First-principles data

Crystal	Symmetry	System	Method	Remark	Result
one F atom on a suspended h-BN monolayer with an SW defect	-	TS for traversing the defect, its two faces distinct once relaxed, one named upper by convention	r2SCAN+rVV10	bonds of the sheet break open; the atom heals the defect	z coordinate above the sheet's mid-plane 0.03 angstrom; atoms-in-molecules (Bader) charge of the fluorine atom -0.90 e; magnetic moment of F inside the projector-augmented-wave sphere 0.02 Bohr magnetons; shortest guest–sheet F–B distance 1.33 angstrom; max. atomic displacement (sheet) 1.03 angstrom; energy penalty for distortion of the host sheet 4.45 eV
MoN	Pnma	Rh on Mo's site, rich limits set by the pure elements or spontaneous vacancies, ignoring other compounds	PBEsol on r2SCAN geometries	not checked against measurements; the perfect host can distort, which makes this less sure	defect formation energy of dissolved Rh, Mo-rich chemical potentials, bulk Rh reference 2.38 eV; defect formation energy of dissolved Rh, N-rich chemical potentials, bulk Rh reference 1.31 eV
HfSiO4	I41/amd	Gd on Si's site	hybrid DFT (HSE06)	a charge may not be stable; not checked against measurements	300 K emission peak width (FWHM) for capture of a CBM electron by the 0 charge state 0.93 eV
aqueous conversion of [Ce(C6H6NO6)(H2O)5] (distorted capped square antiprismatic, doublet, ligand bound by 1 amine N and 3 carboxyl O) to [Ce(C6H6NO6)(H2O)4] (dodecahedral, doublet, ligand bound by 1 amine N and 3 carboxyl O)	-	balanced by liquid water; ligand, in any protonation state: nitrilotriacetate	ωB97M-V/SMD//B3LYP-D4 with no outer waters	not checked against measurements	standard Gibbs energy change at 25 °C 0.5 kJ/mol
*H₂O → *OH + *H on CH₃*-precovered Ru(0001), 6.9 CH₃* nm⁻²	-	A = 1.02 nm²	harmonic transition-state theory on RPBE//rev-vdW-DF2	any barrier to entering the layer is left out	log10 of the probability of reaction per impinging gas molecule at 300 °C, provided the layer does not block it -8.7
polar orthorhombic (Pca21) ZrO₂ with Si on 3.12% of the cation sites and Sn on 3.12% of the cation sites	-	zero stress, single Zr₃₀SiSnO₆₄ SQS, homogeneous polarization switching via Pbcm, O ions crossing the cation planes	DFT (r2SCAN)	not checked against measurements	ferroelectric switching barrier 157.4 meV per formula unit; energy difference between the reversed and initial states at fixed dopant positions -5.2 meV per formula unit; Psp (half the switching charge along c) 81.6 μC/cm²
clean α-Al₂O₃(0001)	-	C atom (in C11H10Co2O5; bonded to O and Co; one of 5 alike) of the adsorbed product of the step CCTBA → CO* + C11H10Co2O5* (CCTBA dissociates at its Co-C bond), surface coverage 0.73 nm⁻²	r2SCAN ΔSCF on r2SCAN+rVV10 geometries	not checked against measurements; the product may have lower forms; less sure, as electrons probably drifted into a level that the hole pulls down	core-level C 1s binding-energy shift (relative to C bonded to O and Co in gaseous CCTBA, a mean over 6 such atoms) -1.06 eV; final-state (screening) part of the C 1s shift (relative to C bonded to O and Co in gaseous CCTBA, a mean over 6 such atoms) -0.97 eV
pristine W(110) slab	-	band of the skeletal bend at CH bonded to two C and two W (mixed with the W-C stretch of CH bonded to two C and W; one mode per cell) at the reacting site after the step RuCp2 → Ru(C5H5)* + C5H5*, simulation cell of 1.1 nm²	DFT (PBEsol)	such values missed their lab check in r2SCAN+rVV10; the product may have lower forms	harmonic frequency 609 1/cm
α-cristobalite SiO₂(101) with a single-silanol density of 4.9 nm⁻²	-	reaction Sn-O-H* + GaMe3 → Sn-O-GaMe2* + CH4 (next cycle's ligand exchange; following O-H* + SnCl4 → O-SnCl3* + HCl and then O-SnCl3* + H2O → O-SnCl2(OH)* + HCl and then O-SnCl2(OH)* + H2O → O-SnCl(OH)2* + HCl and then O-SnCl(OH)2* + H2O → O-Sn(OH)3* + HCl; the grafted Sn is bonded to one O and one OH of the surface), simulation cell of area 1.63 nm²	r2SCAN+rVV10	the starting surface has a lower form	E_HOMO − E_vac of the slab before the reaction step -7.86 eV; lowest unoccupied energy level of the starting slab with respect to vacuum -2.91 eV; Δμ⊥ per cell (TS minus unreacted surface, positive toward vacuum) 0.06 e Å
amorphous In-Ga-Zn oxide (In:Ga:Zn = 1:2:1)	-	O atom (bonded to 1 In and 2 Ga; 2.88 Å from the defect) at an O vacancy holding two H (charge 0; as two H on metals; the missing O was bonded to 2 Ga and 1 Zn; nearest metals Ga at 1.7 Å, Zn at 2.6 Å, Ga at 2.6 Å, Ga at 3.1 Å and Ga at 3.1 Å)	DFT (r2SCAN)	such values missed their lab check; a learned potential made the glass; includes a lasting rearrangement of the glass	¹⁷O quadrupole coupling constant (C_Q) 5.20 MHz; ηQ 0.56
gaseous SiH(NCO)	-	name: hydrido(isocyanato)silicon	binary-encounter-Bethe (BEB) theory on G0W0 levels//ωB97X-D3(BJ)	not checked against measurements	total electron-impact ionization cross section Q_ion(70 eV) 8.40 Å²; total electron-impact ionization cross section Q_ion(100 eV) 8.19 Å²; total electron-impact ionization cross section Q_ion(200 eV) 6.56 Å²; total electron-impact ionization cross section Q_ion(500 eV) 3.88 Å²; total electron-impact ionization cross section Q_ion(1000 eV) 2.37 Å²
rutile GeO₂	P4₂/mnm, No. 136	interstitial Mo atom (Moᵢ)	DFT (r2SCAN)	the spin is unsure; a lower state may be missing	on-site magnetic moment of Mo in the +2 charge state, integrated over the PAW sphere 1.72 Bohr magnetons
near-interface As vacancy complexed with 2 H atoms at Al₂O₃/cation-terminated In₀.₅Ga₀.₅As(001)	-	2.0 Å deep in In₀.₅Ga₀.₅As, from interface 1 at its cation-terminated top (001) face bordering Al₂O₃	hybrid DFT (HSE06)	one site in one model; the passivant doesn't stay bonded at the defect; includes a wider rearrangement of the stack; its depth differs with its charge; not checked against measurements	total binding energy with respect to 2 isolated H atoms (positive = stable), with the charge state held at +3 5.63 eV; total binding energy with respect to 2 isolated H atoms (positive = stable), with the charge state held at +2 5.46 eV
single Mo adatom on Ta(110) with 0.25 ML Ge substituted into the top layer	-	-	r2SCAN+rVV10	the adatom is metastable, as it's lower once it enters or rearranges the surface; the clean slab's structure differs between functionals; the added element's arrangement is assumed	adatom–surface-atom exchange energy -1.083 eV
amorphous SiC:H dielectric whose H atomic fraction is 42% (represented by Si₄₀C₄₄H₆₀)	-	reaction Si-C + HCl → Si-Cl + H-C of one molecule with one Si-C bond, average of 3 typical bonds	PBE0-D3(BJ) on r2SCAN+rVV10 geometries	barely checked against measurements; the glass is a bond-switching model; probably about 0.2 eV too low, to judge by coupled cluster on molecules; many such bonds gave no path; at some sites a higher saddle may lie on the way	relative TS energy ΔETS (w.r.t. the gas-phase reactant and guest-free glass) 2.50 eV; activation energy Ea from the lowest-energy pre-reaction state at the bond 1.70 eV
an N vacancy with added H near the interface of Al2SiO5 on GaN(0001)	-	1.5 Å into the GaN from interface 1, the Ga face, (0001), of GaN against Al2SiO5	hybrid DFT (HSE06)	one site in one model; a metastable level; the passivant doesn't stay bonded at the defect; includes a wider rearrangement of the stack; its depth differs with its charge; this method missed its lab check	ε(+4/+3) − E_VBM, GaN 2.69 eV; ε(+3/+2) − E_VBM, GaN 0.91 eV
wurtzite ZnO	-	Cr-on-Zn substitution (Cr_Zn), M_tot = 2 μ_B at q = +2, M_tot = 3 μ_B at q = +1	hybrid DFT (HSE06)	from an extrapolated curve; such barriers missed their lab check, and real ones can be far lower	Eb,n (classical, CC diagram, q = +2 before capture) 0.01 eV; activation barrier for capture of an electron at charge +2, Marcus model 0.01 eV; hole capture barrier from Marcus theory (initial charge state +1) 0.01 eV
O dangling bond (backed by one Ge) with added H near the interface of GeO2 on Ge(001)	-	depth in a-GeO₂ = 5.0 Å, relative to interface 2	hybrid DFT (HSE06)	one site in one model; a lower structure may be missing; not checked against measurements	detachment energy of hydrogen as a free atom, with the charge state staying at 0 5.40 eV; binding energy Eb with respect to a free H atom (EF at the Ge VBM, Eb > 0 if bound) 5.30 eV; Eb vs. free H atom (EF at Ge midgap, positive if bound) 4.97 eV; energy gained on binding a free hydrogen atom when the Fermi level lies at the conduction band minimum of germanium 4.64 eV
MoC	P-6m2	Si migration by the interstitial mechanism	PBEsol on r2SCAN geometries	not checked against measurements	activation energy for migration within the (001) plane 1.70 eV; Em (3D), upper bound 5.15 eV; transition-state solution energy of Si, highest saddle, vs. elemental bulk Si 6.19 eV
octafluorocyclobutane adsorbed on bare monoclinic HfO2(001)	-	intact molecule, surface coverage 0.95 nm^-2	HSE06-D3//r2SCAN+rVV10	not checked against measurements; the surface is metastable, as it has a lower form; a bond of the surface opens	E_ads (negative for stable adsorption) -0.70 eV
Sn	I4₁/amd, No. 141	white-tin structure type, loaded in tension along [100], other stresses relaxed	RPBE	so low a stress is rough, and there may be a later peak; the structure may change to another form before the highest stress; past the peak, where the crystal may have given way	tensile Cauchy stress σ at a strain of 1.94% 0.06 GPa
theta-TaN(0001) terminated by Ta	-	ordered monolayer of the amine C12H27N (R-NH2 → RNH2*, R = dodecyl)	rev-vdW-DF2	this kind of calculation missed its lab check	grafting density giving the lowest per-molecule energy (of 3.84, 4.48 and 5.38) 3.84 molecules/nm²
a shorted capacitor of polar (Pca21) Hf0.5Zr0.5O2 (111) between Ir(111) electrodes	-	6 cation planes thick, ordered alloy, fcc Ir strained to fit the film, abrupt single-domain model, polarization counted from cubic fluorite, with 1/2 H added for each outermost cation at its top interface, polarized away from the top interface	PBEsol on r2SCAN+rVV10 geometries	the same calculation in HSE06 missed its lab check	Schottky barrier for electrons ΦBn (P away from the contact) 1.87 eV; Φn (P pointing toward the interface) 1.97 eV; φBp at the interface where P points from the electrode into the film 2.13 eV; hole Schottky barrier height with polarization pointing toward the interface 2.04 eV
Al₃Ta	I4/mmm, No. 139	interstitial O atom neighboring an Al-site vacancy (Oᵢ–V_Al), D0_22 phase, vacant Al 4d site	RPBE	not checked against measurements	E_f − E_f,min for O sites, Al-rich limit bounded by zero native defect formation energy 3.11 eV; E_f − E_f,min for O sites, Ta-rich limit bounded by zero native defect formation energy 0.55 eV; ΔEf relative to the most stable O site (midpoint chemical potentials) 1.77 eV
adsorbed Si₃H₈ on tetragonal WSi₂(112) (Si termination, Si precoverage 14.5 nm⁻²)	-	A = 1.24 nm²	RPBE//rev-vdW-DF2	the same calculation in rev-vdW-DF2 missed its lab check on clean surfaces; the surface itself rearranges; the layer rearranges into a lower form than its reference; an adsorbed state may be short-lived; the search may have missed a lower arrangement of the layer	adsorption energy (negative values indicate binding) 0.13 eV; adsorption energy relative to that on the clean surface (positive = destabilized) -0.15 eV
Mn substituting for Mo at the coincidence interface of tetragonal MoSi2(110) with Ta-terminated WC-type TaN(0001)	-	one solute atom per 0.71 nm², matched at 4:9 surface cells, rotated by 0.1°, TaN strained by 2.8% and 2.5%	DFT (r2SCAN)	this method missed its lab check; an idealized interface, with no sites tried inside the TaN; the host has moments that may be an artifact; the conductor would break within itself first	Rice-Wang embrittlement energy per solute atom, signed negative for embrittlers and positive for cohesion enhancers, solute ending up on the TaN fracture surface 1.06 eV; change in Griffith work of interfacial separation due to the solute, per unit area, solute on the TaN free surface after cleavage 0.24 J m⁻²
3C-SiC	F-43m	vacancy of Si next to interstitial H, in its lowest form at each charge	hybrid DFT (HSE06)	the spin is unsure; not checked against measurements	V_rel (q = -1, EF = VBM) 3.1 Å³; V_rel (q = -1, EF = CBM) 3.5 Å³; change in formation energy per unit tensile biaxial strain in the (001) plane for charge state -1 with the Fermi level at the valence band maximum -59 meV/%; strain sensitivity of the defect formation energy under [110] uniaxial tensile stress, signed minimum over orientations (q = -1, Fermi level at VBM) -44 meV/%; maximum strain derivative of the defect formation energy over orientations, uniaxial tension along [110], charge state -1, Fermi level at the VBM -19 meV/%
SiCl(CH₃)₃ + CH₃CH₂OH → SiCl(CH₃)₂(OCH₂CH₃) + CH₄ (gas-phase protonolysis)	-	-	PW6B95-D3(BJ)//ωB97X-D3(BJ)	-	ΔH_rxn at 298 K -113.9 kJ/mol
Ti(cyclo[CCHCHCHCHCH])(C6H6) adsorbed on Si/Ti-terminated C54-TiSi2(131) (axes a < b < c)	-	-	optB88-vdW//rev-vdW-DF2	the same calculation in rev-vdW-DF2 missed its lab check	formation energy w.r.t. Ti(s) + CH₄(g) + H₂(g) 9.67 eV
clean (110) surface of GaSb	-	reaction As(CH3)3(g) → As(CH3)2* + CH3* (dissociative adsorption; As(CH3)2 goes to the Sb atom and CH3 to the Ga atom) at two bonded surface atoms (bare Ga and bare Sb), surface supercell of 1.58 nm²	transition-state theory on r2SCAN+rVV10	this method missed its lab check on barriers; a lower path may exist; one fragment hasn't reached its own site	decadic logarithm of the rate per available site in 1/s, from the gas phase over the barrier, at 1 Torr and 400 °C -8.5; decadic logarithm of the rate per available site in 1/s, from the gas phase over the barrier, at 1 Torr and 550 °C -6.7; decadic logarithm of the rate per available site in 1/s, from the gas phase over the barrier, at 1 Torr and 700 °C -5.4; lg(k/s⁻¹), adsorbed state → TS, at 400 °C -4.4; lg(k/s⁻¹), adsorbed state → TS, at 550 °C -1.2; lg(k/s⁻¹), adsorbed state → TS, at 700 °C 0.9
clean Mo(110) surface after addition of 3.6 F/nm²	-	recoil ejection of MoF from the surface, MoF kicked as a unit along the outward surface normal, shared ligands included, bound by 10 Mo-Mo and 2 F-Mo bonds, Mo 1.43 Å below the topmost atom, 0.84 nm² supercell, T = 0 K, one 9.093 eV recoil trajectory	r2SCAN molecular dynamics	-	magnetization integrated over the atomic spheres of the MoF at 14.61 fs 0.00 Bohr magnetons; magnetization integrated over the atomic spheres of the MoF at 29.61 fs 1.71 Bohr magnetons; magnetization integrated over the atomic spheres of the MoF at 46.19 fs 2.79 Bohr magnetons; magnetization integrated over the atomic spheres of the MoF at 64.3 fs 3.38 Bohr magnetons; magnetization integrated over the atomic spheres of the MoF at 85.42 fs 3.73 Bohr magnetons; magnetization integrated over the atomic spheres of the MoF at 114.84 fs 3.65 Bohr magnetons
reaction Al(Me-amd)Cl* → Al(Me-amd)* + Cl* on Al-terminated Ni2Al3(10-11)	-	Me-amd: N,N'-dimethylacetamidinate	rev-vdW-DF2	-	Al-Cl bond length in the transition state (breaking bond) 2.52 angstrom; magnitude of the TS imaginary frequency with the slab atoms held fixed 91 1/cm; net Bader charge on the adsorbate in the activated complex -2.11 e; ΔZPE‡ (forward) -0.03 eV